First-principles data

- Cu3Ag6Pd3Sn4 (Cm): HSE06 (remark: doubtful: it includes the strain energy of another functional's geometry) excess enthalpy over a mechanical mixture of Pmm2 Cu3Ag3Sn2 and Pmm2 Ag3Pd3Sn2 -20.12 meV per atom
- CuAg6Pd5Sn4 (Fmm2): BLYP (remark: doubtful: it includes the strain energy of another functional's geometry) excess enthalpy over a mechanical mixture of Pmm2 Cu3Ag3Sn2 and Pmm2 Ag3Pd3Sn2 -11.77 meV per atom